First-principles data

Task: estimate the HSE06 on r²SCAN geometries result for an O atom (bonded to 3 Ga; 3.86 Å from the defect) at interstitial H (charge +1; as a hydroxyl; nearest metals Ga at 2.5 Å, Ga at 2.7 Å, In at 2.7 Å, In at 2.7 Å and Ga at 2.8 Å) in amorphous In-Ga-O with In:Ga = 1:1 (remark: such values missed their lab check; a learned potential made the glass).
Answer: electric quadrupole coupling constant C_Q of the O-17 nucleus 6.79 MHz

Task: estimate the LAK on r²SCAN geometries result for an O atom (bonded to 1 Ga and 2 Zn; 3.81 Å from the defect) at an O vacancy (charge +2; the missing O was bonded to 1 In, 2 Ga and 1 Zn; nearest metals Ga at 2.1 Å, Ga at 2.2 Å, In at 2.5 Å, Zn at 2.8 Å and Ga at 3.7 Å) in a-InGaZnO₄ (low density, 5.53 g/cc) (remark: such values missed their lab check; a learned potential made the glass; the sign means little, as η is near 1).
Answer: electric quadrupole coupling constant C_Q of the O-17 nucleus 3.80 MHz

Q: What does DFT-r2SCAN give for an O atom (bonded to 2 In and 2 Zn; 3.15 Å from the defect) at an O vacancy (charge +2; the missing O was bonded to 3 In and 1 Zn; nearest metals In at 2.4 Å, In at 2.4 Å, In at 2.5 Å, Zn at 2.5 Å and Zn at 3.2 Å) in amorphous 4:1:1 indium-gallium-zinc oxide (remark: such values missed their lab check; a learned potential made the glass; the sign means little, as η is near 1)?
A: The electric quadrupole coupling constant C_Q of the O-17 nucleus is 2.97 MHz and the asymmetry parameter of the nuclear quadrupole interaction is 0.99.

Task: estimate the r²SCAN with semicore states result for an O atom (bonded to 3 In and 1 Zn at 1.93 to 2.61 Å) in amorphous In-Ga-Zn oxide (In:Ga:Zn = 2:2:1) (defect-free, quenched sample 8) (remark: such values missed their lab check; a learned potential made the glass).
Answer: electric quadrupole coupling constant C_Q of the O-17 nucleus 2.24 MHz